Calculated properties

Fe₅Pt₄Ni in Pmmm, (110) surface, t_film = 6.5 Å / DFT-HSE06 / magnetization M: 1.91 μ_B/atom
YAg₇Al₅ in C2, Si dopant on an Al site (next to 6 Ag and 4 Al), 1 in every 10 substituted / DFT-r2SCAN / density of states within about 0.4 eV of the Fermi energy: 0.274 states/eV per atom
Co₂AuS₄ in I4₁/amd / HSE12s+SOC / density of states within about 0.4 eV of the Fermi energy: 0.291 states/eV per atom
Ba₂HgAsSb in P2₁/m / DFT-r2SCAN / calculated lowest direct band-gap energy E_dir: 0.471 eV
Y3IrNi2Al3 in P-62m / r2SCAN+rVV10 / E_form: -0.69 eV per atom
Zr₂TaS₆ in C2/m, sheet, 1-layer / TM / density of states within about 0.2 eV of the Fermi energy: 0.354 states/eV per atom
TaFeCoGa in F4̄3m / DFT-PBEsol / magnetization M: 0.25 μ_B/atom
Nb₅Te₄ in I4/m, (101) surface, t_film = 13.7 Å / DFT-HSE06 / calculated bandgap energy: 0.00 eV
CuZnRhO₄ in Imma, Au dopant on a Zn site, 1 in every 4 substituted / DFT-PBEsol / density of states within about 0.4 eV of the Fermi energy: 0.610 states/eV per atom
YPd₂Si in Pnma, (100) surface, t_film = 10.9 Å / DFT-PBEsol / density of states within about 0.2 eV of the Fermi energy: 0.598 states/eV per atom
TiAl3-type Pd₃In, Mg dopant on an In site, 1 in every 8 substituted / PET-MAD-S 1.6 (machine-learned potential) / substitutional energy: 0.20 eV
Mg₂Pt₅P₂ in P4/mmm / DFT-r2SCAN / elastic constant C33: 285.2 GPa / elastic constant C44: 67.68 GPa / isotropic Poisson ratio (VRH): 0.361 / longitudinal sound speed in the polycrystalline material: 4.392 km s⁻¹ / polycrystalline shear wave velocity: 2.051 km s⁻¹ / Debye temperature from elastic wave velocities: 276.3 K
NiGe (nickel germanide) in P4/nmm, (001) surface, t_film = 4.8 Å / HSEsol+SOC / calculated bandgap energy: 0.00 eV
Sc₂Co₃In in P6₃/mmc / SOGGA / E_form: -0.27 eV per atom
Ti₅C₄O in Immm, (001) surface, t_film = 15.2 Å / HSEsol / density of states within about 0.2 eV of the Fermi energy: 0.201 states/eV per atom
ScZn₂ in P6₃/mmc / DFT (LDA) / density of states within about 0.4 eV of the Fermi energy: 0.889 states/eV per atom
Ba3Rh2BiO9 in P-3m1, neutral Ba vacancy (site 2 of 2), 30-atom cell / DFT-PBEsol (remark: doubtful: the moment doesn't fit the electron count, so bands are partly filled on this k-mesh) / total magnetization of the cell: 7.875 μB / largest atomic spin magnetic moment: 0.965 μB
Al (aluminum) in I4/mmm, (110) surface, t_film = 4.0 Å / DFT-r2SCAN (remark: doubtful) / density of states within about 0.2 eV of the Fermi energy: 0.516 states/eV per atom
Ti₂V₂GaS₈ in Imm2, (110) surface, t_film = 4.8 Å / DFT-HSE06 / electron affinity: 4.73 eV
Ru₅Rh in P6̄m2, neutral interstitial N atom, periodic cell with 54 atoms / DFT-r2SCAN / density of states within about 0.4 eV of the Fermi energy: 0.872 states/eV per atom
Ca3Cu6As3SbP2 in P31m / DFT-PBEsol / volume per atom: 18.6 Å³/atom
MgCu2Zn10 in P-1, neutral Mg-on-Cu antisite, 26-atom cell / r2SCAN+D3(BJ) / density of states within about 0.4 eV of the Fermi energy: 0.298 states/eV per atom
BaPt2Ga2 in P4/nmm, neutral Pt vacancy (5-fold site), 30-atom cell, from the pure elements / DFT-HSE06 (remark: doubtful: it includes the strain energy of another functional's geometry) / defect formation energy: 2.17 eV
CaZr₂Pd₉ in P4/mmm, Ta dopant on a Zr site, 1 in every 4 substituted / DFT-r2SCAN / substitutional energy: 1.31 eV
FeCo₃Pd₃ in Imm2, (100) surface, t_film = 4.0 Å / EAM (force field) / surface energy per unit area: 1.99 J/m2
Au₄Cu₅Zn in C2/m, (100) surface, t_film = 13.4 Å / DFT-r2SCAN / mean NN distance: 2.594 Å / film thickness measured between the outermost atomic centers: 11.95 Å / shortest interatomic contact: 2.513 Å
orthorhombic mercuric oxide, Mn dopant on a Hg site, 1 in every 16 substituted / r2SCAN+rVV10 (remark: doubtful: the moment doesn't fit the electron count, so bands are partly filled on this k-mesh) / total magnetization of the cell: 4.037 μB / largest atomic spin magnetic moment: 3.355 μB
Ca₂SiTe₃Se in Amm2 / DFT-PBEsol / B_0: 32 GPa
FrRbMnF₅ in Pmmm / DFT-PBEsol / largest atomic spin magnetic moment: 3.282 μB
SrV₄O₁₀ in P1̄, Pt dopant on a vanadium site (site 3 of 4), 1 in every 8 substituted / DFT-r2SCAN / total magnetization of the cell: 3 μB / largest atomic spin magnetic moment: 0.640 μB
LaCuO₃ in Ama2 / DFT-HSE06 / calculated largest E_g near the Fermi energy: 2.448 eV / calculated highest occupied to lowest unoccupied eigenvalue gap: 2.448 eV
KLiRhF₆ in P312, (112̄0) surface, t_film = 7.8 Å / HISS / ionization potential: 8.68 eV